First-principles data

[DFT-PBEsol] TiMo2RuN4 (P-3m1), (11-20) surface, 4.3 Å film: γ_surf = 2.47 J/m^2
[hybrid DFT (HSE06)] cubic ordered Sr0.5Ca0.5Y2O4 (F-43m): Debye temperature derived from elastic moduli = 428.1 K
[MACE-MPA-0 (machine-learned potential)] orthorhombic MgZn2S3 (Cmc21): formation energy from the elements = -1.01 eV atom⁻¹
[DFT-PBEsol] Zr4GeP2 (P21/m), neutral P vacancy, 28-atom cell: DOS near EF (about ±0.4 eV) = 0.564 states/eV per atom